Computed values

At the DFT-r2SCAN level, cubic TbTeF (P2<sub>1</sub>3) shows a formation energy of -2.88 eV/atom.
At the r2SCAN+U level, monoclinic Fe<sub>2</sub>CrTi<sub>2</sub>O<sub>8</sub> (Pc) shows a formation energy of -2.51 eV/atom.